{"compound": "Ta2O5-Ga2O3 glass (molar ratio 58:42)", "method": "r2SCAN+rVV10", "remark": "a learned potential made the glass", "harmonic lattice specific heat C_V at 500 K [J g⁻¹ K⁻¹]": 0.403, "harmonic lattice specific heat C_V at 600 K [J g⁻¹ K⁻¹]": 0.418}
{"compound": "amorphous As40In9Se51", "method": "r2SCAN+rVV10", "remark": "a learned potential made the glass", "optical relative permittivity ε_opt": 9.24, "ε_static": 18.8}
{"compound": "amorphous Ge25Sb15Te60", "method": "r2SCAN+rVV10", "remark": "a learned potential made the glass", "density [g/cm^3]": 5.585, "Young's modulus [GPa]": 21.958, "average coordination number": 2.726, "average distance between bonded atoms [Å]": 2.756, "ΔE_form [eV atom⁻¹]": 0.033}
{"compound": "N40O20Si40 glass", "system": "Si-on-N antisite defect (SiN), site-averaged", "method": "r2SCAN", "remark": "the same calculation in HSE06 failed its lab check in oxides; a learned potential made the glass", "(+/2+) defect level above the top of the valence band [eV]": -0.18, "(0/+) defect level above the top of the valence band [eV]": 1.18, "(-/0) defect level above the top of the valence band [eV]": 1.37, "(-/+) defect level above the top of the valence band [eV]": 1.27}
{"compound": "amorphous Si64Al18Mg11La7 oxynitride with 25% N", "method": "r2SCAN", "remark": "a learned potential made the glass", "static k value": 8.088}
{"compound": "Al0.56Hf0.44O1.59N0.08 glass", "method": "r2SCAN+rVV10", "remark": "a learned potential made the glass", "harmonic lattice specific heat C_V at 100 K [J g⁻¹ K⁻¹]": 0.136, "harmonic lattice specific heat C_V at 150 K [J g⁻¹ K⁻¹]": 0.218, "harmonic lattice specific heat C_V at 200 K [J g⁻¹ K⁻¹]": 0.287, "harmonic lattice specific heat C_V at 250 K [J g⁻¹ K⁻¹]": 0.343, "harmonic lattice specific heat C_V at 300 K [J g⁻¹ K⁻¹]": 0.386, "harmonic lattice specific heat C_V at 400 K [J g⁻¹ K⁻¹]": 0.443}
{"compound": "Se50Ge27Te23 glass", "method": "r2SCAN+rVV10", "remark": "a learned potential made the glass", "density [g/cm^3]": 4.54}
{"compound": "Se36Sb33Te31 glass", "method": "r2SCAN+rVV10", "remark": "a learned potential made the glass; this method failed its lab check; its conductivities tend to be low", "Allen–Feldman κ at 600 K [W/m-K]": 0.172}
{"compound": "Fe60Al19B14Si7 glass", "method": "r2SCAN", "remark": "a learned potential made the glass; this method failed its lab check", "κ_L(300 K) [W/m-K]": 0.87}
{"compound": "amorphous In95Al5 oxide", "method": "r2SCAN+rVV10", "remark": "a learned potential made the glass; this method failed its lab check; its conductivities tend to be low", "Allen-Feldman thermal conductivity at 300 K [W/m-K]": 0.783, "coefficient of thermal diffusivity at 300 K [mm²/s]": 0.317}
{"compound": "Ga2O3-SnO2-HfO2 glass (molar ratio 43.9:41.7:14.4)", "method": "r2SCAN+rVV10", "remark": "a learned potential made the glass; this method failed its lab check; its conductivities tend to be low", "Allen–Feldman κ at 600 K [W/m-K]": 0.976}
{"compound": "Al42.86N14.29O42.86 glass", "system": "C on the Al site (CAl), site-averaged", "method": "HSE06", "remark": "this method missed its lab check in oxides; a learned potential made the glass; only 3 of 6 sites gave a value", "E_t − E_V, vertical transition -1 → 0 [eV]": 0.00, "vertical (Franck–Condon) -1 → 0 transition level below the CBM [eV]": 4.44}